Simulation summary

amorphous Al2O3 surface bearing 7.2 OH groups per nm², reaction O-H* + MoCl5 → O-MoCl4* + HCl at a full inhibitor layer of hexafluoroacetylacetone (enol) (bound by Hhfac + OH* → C5HO2F6* + H2O; 2.7 per nm²), 1.11 nm² cell, gas at 10 Pa by transition-state theory on r²SCAN+rVV10 (remark: not checked against measurements; one patch of a glass that a learned potential made; the slab has a lower form; with estimated vibrations) → Arrhenius activation energy of the reaction from the adsorbed state (400 °C) 2.07 eV, log10 of the prefactor of the reaction from the adsorbed state in s⁻¹ (400 °C) 10.3, log10 of the rate constant of the reaction from the adsorbed state in s⁻¹ (400 °C) -5.2, log10 of the reverse rate constant in s⁻¹ (400 °C) 9.4, log10 of the reaction probability per collision (400 °C) -19.1
amorphous SiO2 surface bearing 4.1 OH groups per nm², reaction [C11H19O2]* + RuO4 → [C11H19O2]O2RuO2* at a full inhibitor layer of 2,2,6,6-tetramethyl-3,5-heptanedione (enol) (bound by Hthd + OH* → C11H19O2* + H2O; 1.4 per nm²), less one molecule per cell,, 1.45 nm² cell, gas at 10 Pa by transition-state theory on r²SCAN+rVV10 (remark: not checked against measurements; an unconfirmed saddle; one patch of a glass that a learned potential made; the slab has a lower form; with estimated vibrations) → Arrhenius activation energy of the reaction from the adsorbed state (250 °C) 0.40 eV, log10 of the prefactor of the reaction from the adsorbed state in s⁻¹ (250 °C) 11.8, log10 of the rate constant of the reaction from the adsorbed state in s⁻¹ (250 °C) 7.9, log10 of the forward rate per site in s⁻¹, ignoring the reverse reaction (250 °C) 1.6
non-crystalline Si3N4 with 4.3 surface NH2 and 4.3 surface NH per square nanometer, reaction N-H* + MoO2Cl2 → N-MoO2Cl* + HCl at a full inhibitor layer of butyltrihydroxysilane (bound by Si(nBu)(OH)3 + NH2* → SiC4H11O3* + NH3; 3.4 per nm²), less one molecule per cell,, 1.16 nm² cell, gas at 10 Pa by transition-state theory on r²SCAN+rVV10 (remark: not checked against measurements; an unconfirmed saddle; its edge-sharing tetrahedra may be unusually reactive; one patch of a glass that a learned potential made; the reference layer relaxed to a lower form; the slab has a lower form; with estimated vibrations) → Arrhenius activation energy of the reaction from the adsorbed state (400 °C) 0.31 eV, log10 of the prefactor of the reaction from the adsorbed state in s⁻¹ (400 °C) 13.2, log10 of the rate constant of the reaction from the adsorbed state in s⁻¹ (400 °C) 10.9, log10 of the reaction probability per collision (400 °C) -1.8
bare Ru(0001), reaction [C6H13S]* + HfCl4 → Cl* + [C6H13S]HfCl3 at a full inhibitor layer of hexanethiol (bound by HexSH → C6H13S* + ½ H2; 5.7 per nm²), 1.57 nm² cell, gas at 10 Pa by transition-state theory on r²SCAN+rVV10 (remark: not checked against measurements; from a constrained structure, not a true saddle; the top may be a constrained point on the way into the layer; with estimated vibrations) → Arrhenius activation energy of the reaction from the adsorbed state (250 °C) 2.53 eV, log10 of the prefactor of the reaction from the adsorbed state in s⁻¹ (250 °C) 12.1, log10 of the rate constant of the reaction from the adsorbed state in s⁻¹ (250 °C) -12.4, log10 of the reaction probability per collision (250 °C) -27.1
W (110), bare, reaction Hf(NMe2)4 → C8H23HfN4* + H* (by C-H scission; Hf(NMe2)4 = tetrakis(dimethylamido)hafnium) at a full inhibitor layer of ethanol (bound by EtOH → C2H5O* + ½ H2; 6.7 per nm²), less one molecule per cell,, 1.48 nm² cell, gas at 10 Pa by transition-state theory on r²SCAN+rVV10 (remark: not checked against measurements; the reference layer relaxed to a lower form; with estimated vibrations) → Arrhenius activation energy of the reaction from the adsorbed state (250 °C) 1.16 eV, log10 of the prefactor of the reaction from the adsorbed state in s⁻¹ (250 °C) 8.5, log10 of the rate constant of the reaction from the adsorbed state in s⁻¹ (250 °C) -2.7, log10 of the reverse rate constant in s⁻¹ (250 °C) 11.1, log10 of the reaction probability per collision (250 °C) -16.0